Compound  Symmetry  System  experiment  Functional  Remark  Result
MoSi4W  -  (010) film, ~8 Å thick ({001} of the parent tetragonal lattice), outermost Si replaced by Al  -  DFT-PBE  -  work function 3.27 eV
CoGeNiSi(001) surface  P21/m  thickness t = 17.8 Å  -  optB88-vdW  doubtful: it includes the strain energy of another functional's geometry  specific surface energy 1.81 J m-2
NaYS2  R-3m  (11-20) surface, 5.9 Å film  -  SevenNet-l3i5 (machine-learned potential)  -  specific surface energy 0.92 J m-2
Pd  Fm-3m  neutral N interstitial, 27-atom cell, from the pure elements  -  MACE-MPA-0 (machine-learned potential)  -  ΔEf 1.40 eV
M'-type O4TaY  -  oxygen-site arsenic (3-fold site), 1 out of 16  -  DFT-PBE  -  net μ_spin per cell 1 μ_B; largest on-site spin moment 0.588 μ_B
LaOS(110) surface  Cmce  thickness t = 8.0 Å  -  DFT (r2SCAN)  -  theoretical lowest direct band-gap energy E_dir 2.382 eV
B20 GeRu  -  -  a = 4.846 Å (FeSi type, x-ray diffraction)  DFT (LDA)  -  a 4.795 Å; calculated density 10.46 g/cc; nearest-neighbor distance averaged over all atoms 2.430 Å; smallest interatomic separation 2.430 Å
Al3CoCuIr  P4mm  aluminum-site cadmium (next to 4 Cu and 4 Ir), 1 out of 12  -  DFT (r2SCAN)  -  average DOS within approximately ±0.4 eV of the Fermi level 0.236 states/eV per atom; near-EF spin polarization 3.07 %; net μ_spin per cell 2.065 μ_B; largest on-site spin moment 0.729 μ_B
B27 SiTi(100) surface  -  thickness t = 6.5 Å  -  PET-OMAD-S (machine-learned potential)  -  specific surface energy 2.50 J m-2
wurtzite AlAs  P63mc  neutral arsenic vacancy, 72-atom cell, Al-rich growth conditions  -  PBE+D3  doubtful: it includes the strain energy of another functional's geometry  ΔEf 2.96 eV
CGePbTe  R3m  -  -  rev-vdW-DF2  -  a 3.308 Å; c 27.44 Å; calculated density 8.037 g/cc; nearest-neighbor distance averaged over all atoms 2.299 Å; average layer spacing d_avg 9.147 Å
AlInS3  Cm  sheet, 2L  -  PBE+D3(BJ)  -  nearest-neighbor distance averaged over all atoms 2.396 Å; distance between the outermost atomic planes 14.85 Å; average layer spacing d_avg 8.946 Å
In2AlNP2  P3m1  (11-20) surface, 5.8 Å film  -  DFT (LDA)  -  E_vac − E_VBM 5.34 eV
S2Sb2SnTe2  R3m  tellurium-site arsenic (3-fold site), 1 out of 8  -  TPSS  doubtful: it includes the strain energy of another functional's geometry  substitutional energy 0.10 eV
CdZnTe2  R3m  (11-20) surface, 6.8 Å film  -  MACE-MPA-0 (machine-learned potential)  -  specific surface energy 0.17 J m-2
Al3GaSeTe3  Immm  -  -  optB86b-vdW  doubtful: it includes the strain energy of another functional's geometry  formation energy from the elements -0.30 eV atom⁻¹